First-principles data

## Y₂IrSi in Amm2, orthorhombic
DFT-r2SCAN results
formation energy: -1.0 eV per atom